{"compound": "Sc4In2O9", "space_group": "P-3c1", "method": "r²SCAN", "G-modulus [GPa]": 79, "tensile modulus [GPa]": 208}
{"compound": "Nb5Sn", "space_group": "Cmmm", "method": "r²SCAN", "G-modulus [GPa]": 54, "tensile modulus [GPa]": 147}
{"compound": "Ca2LaAu3", "space_group": "Cmmm", "method": "r²SCAN", "G-modulus [GPa]": 24, "tensile modulus [GPa]": 64}
{"compound": "NaLa2(CO3)3F", "space_group": "P-6m2", "method": "r²SCAN", "G-modulus [GPa]": 38, "tensile modulus [GPa]": 101}
{"compound": "Sr2CdWO6", "space_group": "P21/c", "method": "r²SCAN", "G-modulus [GPa]": 55, "tensile modulus [GPa]": 146}
{"compound": "Ni4SnAs3", "space_group": "Imm2", "method": "r²SCAN", "G-modulus [GPa]": 56, "tensile modulus [GPa]": 150}
{"compound": "Rh3Pt", "space_group": "I4/mmm", "method": "r²SCAN", "G-modulus [GPa]": 143, "tensile modulus [GPa]": 366}
{"compound": "SrCa2O3", "space_group": "Immm", "method": "r²SCAN", "G-modulus [GPa]": 72, "tensile modulus [GPa]": 176}
{"compound": "Ba8Zr3Sb4O24", "space_group": "Pm-3m", "method": "r²SCAN", "G-modulus [GPa]": 88, "tensile modulus [GPa]": 217}
{"compound": "copper aluminum ditelluride", "space_group": "I-42d", "method": "r²SCAN", "G-modulus [GPa]": 27, "tensile modulus [GPa]": 70}
{"compound": "Ba3MgTaNbO9", "space_group": "P3m1", "method": "r²SCAN", "G-modulus [GPa]": 89, "tensile modulus [GPa]": 221}
{"compound": "SrAs2P", "space_group": "C2/m", "method": "r²SCAN", "G-modulus [GPa]": 22, "tensile modulus [GPa]": 58}
{"compound": "NaNiSbO4", "space_group": "P2/c", "method": "r²SCAN", "G-modulus [GPa]": 45, "tensile modulus [GPa]": 114}
{"compound": "Cu2Al3", "space_group": "P-3m1", "method": "r²SCAN", "G-modulus [GPa]": 65, "tensile modulus [GPa]": 165}
{"compound": "Tm10In3Bi3", "space_group": "P-62m", "method": "r²SCAN", "G-modulus [GPa]": 44, "tensile modulus [GPa]": 108}
{"compound": "ordered Ta0.5Nb0.5O2", "space_group": "C2/m", "method": "r²SCAN", "G-modulus [GPa]": 64, "tensile modulus [GPa]": 172}